[HSE06] Al2Cu5Si(100) slab (I4/mmm, No. 139), 5.6 Å slab: work function = 4.52 eV
[BEEF-vdW] CoMnRhTi(110) slab (F-43m, No. 216), 8.4 Å slab (remark: doubtful): work function = 4.64 eV
[r2SCAN] BNi6Sn2(111) slab (Fm-3m, No. 225), 17.4 Å slab: work function = 4.82 eV
[HISS] HfAlC2 (P4/mmm), (110) surface, 9.0 Å film: work function = 4.65 eV
[HSE06] AgAl3Cu(110) slab (I4mm, No. 107), 5.9 Å slab: work function = 4.38 eV
[r2SCAN+D3(BJ)] ReTe4W (P-1, No. 2), sheet, 1 monolayer: work function = 4.47 eV
[PBEsol] PtZn3(100) slab (Pmmn, No. 59), 8.7 Å slab: work function = 4.83 eV
[PBEsol] Bi2Ga2Sn(101) slab (I4/mmm, No. 139), 7.5 Å slab: work function = 4.10 eV